Computed values

With DFT-r2SCAN, we obtain for tetragonal GaTaTe (space group P4/nmm, No. 129) a volume per atom of 22 Å^3/atom.